First-principles data

compound	system	theory	shortest adsorbate–surface N–Zr distance [Å]	largest Δr(C–N) upon adsorption [Å]
NMe3 adsorbed on bare monoclinic ZrO2(-111)	molecular adsorption, coverage 0.75 nm⁻²	r2SCAN+rVV10	2.53	0.029